Calculated properties

Q: What does PBEsol give for a neutral vacant La site (Va_La) in rhombohedral perovskite lanthanum gallate (cell size N_atoms = 30)?
A: The net spin moment of the cell is 3 μB and the largest spin moment on one atom is 0.405 μB.

Q: What does PBE give for a neutral Ga vacancy (site 2 of 6) in Ga6PAs3Sb2 (P3m1) (36-atom cell) (remark: doubtful)?
A: The net spin moment of the cell is 0.074 μB and the largest spin moment on one atom is 0.011 μB.

Q: What does PBEsol give for an As dopant on an O site (As_O) (site 1 of 3) in Ruddlesden–Popper Ba3Zr2O7 (1 in every 14 substituted) (remark: doubtful: the moment doesn't fit the electron count, so bands are partly filled on this k-mesh)?
A: The net spin moment of the cell is 0.873 μB and the largest spin moment on one atom is 0.294 μB.

Task: estimate the LDA result for an Y dopant on a Hf site (Y_Hf) in rhombohedral HfSiC2 (R3m) (+2.25% biaxial strain in the (0001) plane (indexed on the ordered cell), 1 in 7) (remark: doubtful).
Answer: net spin moment of the cell 0.996 μB

Task: estimate the LDA result for S substituting for F in rutile MgF2 (P42/mnm) (1 in 16).
Answer: net spin moment of the cell 1 μB and largest spin moment on one atom 0.456 μB

Task: estimate the RPBE result for a Br dopant on a Te site (Br_Te) (site 1 of 3) in a sheet of ordered Sb2S1.5Te1.5 (1 in every 6 substituted) (remark: doubtful).
Answer: net spin moment of the cell 0.311 μB and largest spin moment on one atom 0.040 μB

Task: estimate the PBE result for a P dopant on a Se site (P_Se) in a sheet of WSe2 (tungsten diselenide) (biaxial ε_∥ = +1%, doping level 1 in 24) (remark: doubtful).
Answer: net spin moment of the cell 0.427 μB and largest spin moment on one atom 0.029 μB

Q: What does r²SCAN+D3(BJ) give for a neutral Y vacancy (site 1 of 2) in Y2ScGaN4 (R3m) (32-atom cell) (remark: doubtful: the moment doesn't fit the electron count, so bands are partly filled on this k-mesh)?
A: The net spin moment of the cell is 2.462 μB and the largest spin moment on one atom is 0.271 μB.